crystal, case, functional, remark, quadrupole coupling eQVzz/h of ⁷⁵As [MHz], net spin on the atom (in its Voronoi cell) [electrons]
zincblende GaAs, "Ga-site vacancy, charge -1, spin 1, about C3v symmetry, nucleus: As with 4 Ga at 2.45 to 2.48 Å, 4.13 Å from the atom with the most spin, mean of 6 alike", r²SCAN on HSE06 geometries, probably depends on the cell's size, 11.9, 0.044